DFT results

Q: What does r²SCAN give for Ba2Sr2Zn3Si5 (P-6m2)?
A: The field gradient Vzz (Ba) is -5.44 ×10²¹ V/m², the field gradient's asymmetry (Ba) is 0.00, the quadrupole coupling size (Ba) is 31.1 MHz, the highest NQR line (Ba) is 15.5 MHz, the field gradient Vzz (Sr) is -1.41 ×10²¹ V/m² and the field gradient's asymmetry (Sr) is 0.00.

Task: estimate the r²SCAN result for tetragonal Y2RhAl4Ge2 (No. 139).
Answer: field gradient Vzz (Y) 0.27 ×10²¹ V/m², field gradient's asymmetry (Y) 0.00, field gradient Vzz (Rh) 3.51 ×10²¹ V/m², field gradient's asymmetry (Rh) 0.00, field gradient Vzz (Al) 3.99 ×10²¹ V/m² and field gradient's asymmetry (Al) 0.93

Q: What does r²SCAN+rVV10 give for monoclinic ZrSeS (No. 11)?
A: The field gradient Vzz (S) is -0.41 ×10²¹ V/m², the field gradient's asymmetry (S) is 0.58, the quadrupole coupling size (S) is 0.690 MHz and the highest NQR line (S) is 0.364 MHz.

Task: estimate the r²SCAN+U result for rhombohedral MgNiFe4O8 (No. 160).
Answer: field gradient Vzz (Mg) 0.13 ×10²¹ V/m², field gradient's asymmetry (Mg) 0.00, quadrupole coupling size (Mg) 0.626 MHz, highest NQR line (Mg) 0.188 MHz, field gradient Vzz (Ni) 1.08 ×10²¹ V/m² and field gradient's asymmetry (Ni) 0.00

Q: What does r²SCAN give for trigonal NaYCu2P2 (No. 164)?
A: The field gradient Vzz (Na) is -0.37 ×10²¹ V/m², the field gradient's asymmetry (Na) is 0.00, the quadrupole coupling size (Na) is 0.939 MHz, the highest NQR line (Na) is 0.469 MHz, the field gradient Vzz (Y) is 0.24 ×10²¹ V/m² and the field gradient's asymmetry (Y) is 0.00.

Q: What does r²SCAN give for ThZn4Ga3 (P4/mmm)?
A: The field gradient Vzz (Th) is 13.8 ×10²¹ V/m², the field gradient's asymmetry (Th) is 0.00, the quadrupole coupling size (Th) is 1037 MHz, the highest NQR line (Th) is 311 MHz, the field gradient Vzz (Zn) is -2.58 ×10²¹ V/m² and the field gradient's asymmetry (Zn) is 0.54.

Task: estimate the r²SCAN result for hexagonal Cs2NaAu3(CN)6 (No. 194).
Answer: field gradient Vzz (Cs) 2.52 ×10²¹ V/m², field gradient's asymmetry (Cs) 0.00, quadrupole coupling size (Cs) 0.209 MHz, highest NQR line (Cs) 0.045 MHz, field gradient Vzz (Na) 0.123 ×10²¹ V/m² and field gradient's asymmetry (Na) 0.00

Q: What does r²SCAN give for monoclinic Zr2CoBi (No. 11)?
A: The field gradient Vzz (Co) is -4.92 ×10²¹ V/m², the field gradient's asymmetry (Co) is 0.11, the quadrupole coupling size (Co) is 49.9 MHz, the highest NQR line (Co) is 10.7 MHz, the field gradient Vzz (Bi) is 7.69 ×10²¹ V/m² and the field gradient's asymmetry (Bi) is 0.80.